First-principles data

[rev-vdW-DF2] B2Cl3I3 (space group P-6), at 1.5 GPa: volume = 29.7 Å³ per atom